DFT results

Within r2SCAN meta-GGA, Ra4Nb4O11 [P4/mmm] is found to have a crystallographic density Dx of 8.43 g/cm^3, an energy above the convex hull of competing phases of 91 meV atom⁻¹, an energy of cohesion of 6.13 eV per atom and a total DOS at the Fermi energy of 0.24 per eV per atom.
Within r2SCAN meta-GGA, FeAlSi2 [Cmce] is found to have a crystallographic density Dx of 4.52 g/cm^3, an energy above the convex hull of competing phases of 118 meV atom⁻¹, an energy of cohesion of 4.50 eV per atom and a total DOS at the Fermi energy of 0.04 per eV per atom.
RbScO2 [P63/mmc] was studied in r2SCAN meta-GGA, where its crystallographic density Dx equals 4.61 g/cm^3, its energy above the convex hull of competing phases equals -25 meV atom⁻¹ and its energy of cohesion equals 5.54 eV per atom.
Within r2SCAN meta-GGA, NdTb3Zn2 [P4/mmm, #123] is found to have a crystallographic density Dx of 7.90 g/cm^3, an energy above the convex hull of competing phases of 17 meV atom⁻¹ and a total DOS at the Fermi energy of 1.03 per eV per atom.
Within r2SCAN+U, brownmillerite Ca2FeAlO5 is found to have a crystallographic density Dx of 3.73 g/cm^3 and an energy above the convex hull of competing phases of -1 meV atom⁻¹. When Ca2FeAlO5 (Ima2) is measured, the density is 3.77 g/cm³.
Pt2Bi3 [P63/mmc, #194] was studied in r2SCAN meta-GGA, where its crystallographic density Dx equals 13.52 g/cm^3, its energy above the convex hull of competing phases equals 74 meV atom⁻¹, its energy of cohesion equals 3.85 eV per atom and its total DOS at the Fermi energy equals 0.45 per eV per atom.
MnPd2As [Fm-3m] was studied in r2SCAN meta-GGA, where its crystallographic density Dx equals 9.30 g/cm^3, its energy above the convex hull of competing phases equals 105 meV atom⁻¹, its energy of cohesion equals 3.93 eV per atom and its total DOS at the Fermi energy equals 0.39 per eV per atom.
NaAsF6 [Fm-3m, #225] was studied in r2SCAN meta-GGA, where its crystallographic density Dx equals 2.74 g/cm^3, its energy above the convex hull of competing phases equals 10 meV atom⁻¹ and its energy of cohesion equals 3.73 eV per atom.